r²SCAN+rVV10 predicts that Ta(NMe2)5 adsorbed on bare hexagonal La2O3(0001) (adsorbed as the whole molecule, 0.83 per square nanometre) has a largest Δr(C–H) upon adsorption of 0.012 Å.